Calculated properties

| Compound | Symmetry | System | Method | Computed band gap [eV] | experimental value |
|---|---|---|---|---|---|
| zirconium digermanide (ZrGe<sub>2</sub>) | Cmcm, no. 63 | uniaxially strained by +2.4% along [100] | DFT-PBEsol | 0.00 | unstrained ZrGe2 (oC12 (ZrSi2), Cmcm): band gap = 0 eV (a metal, no gap) |